Calculated properties

| crystal | space group | system | method | result |
|---|---|---|---|---|
| rhombohedral ordered Ga0.5Al0.5P | R3m, rhombohedral | (0001) plane strained biaxially by +0.75% | GFN1-xTB (tight binding) | softest optical mode frequency at q = 0 (negative if unstable) 82.68 cm^-1 |
| rhombohedral AlCoO3 | R-3, rhombohedral | - | r2SCAN | softest optical mode frequency at q = 0 (negative if unstable) 312.3 cm^-1 |
| cubic AuCaLaZn | F-43m, cubic | - | MACE-MPA-0 (machine-learned potential) | softest optical mode frequency at q = 0 (negative if unstable) 49.36 cm^-1 |
| rhombohedral LuNSc2 | R-3m, rhombohedral | - | PBEsol | softest optical mode frequency at q = 0 (negative if unstable) 46.06 cm^-1; ρ_ph(300 K) in the ab plane 120.9 uOhm cm; phonon-limited resistivity along the c axis at 300 K 123.2 uOhm cm; λ_e-ph 0.898; electron mean free path λ (300 K) 1.839 nm |